First-principles data

crystal; symmetry; functional; resistivity times mean free path along worst axis [×10⁻¹⁶ Ω m²]
Ni2RhSb; I-4m2, #119; r²SCAN; 13.1
TiNi4Pt; P6/mmm, #191; r²SCAN; 31.3
TiNbRu2; P4/mmm, #123; r²SCAN; 14.2
Ti4SnC2P; P-6m2, #187; r²SCAN; 62.2
Sc4Zn3Sn; R-3m, #166; r²SCAN; 32.8
Y2NiRhGa4; Amm2, #38; r²SCAN; 26.3
Ti4Nb2Zn3C3; C2/c, #15; r²SCAN; 33.0
Pd2CuAl3; P4/mmm; r²SCAN; 12.9
BaSr5Au6; Cmmm; r²SCAN; 13.9
Hf4CN2; C2/m, #12; r²SCAN; 23.5
CaIrGe2; Cmcm, #63; r²SCAN; 26.1
SrPd; P63/mmc; r²SCAN; 44.7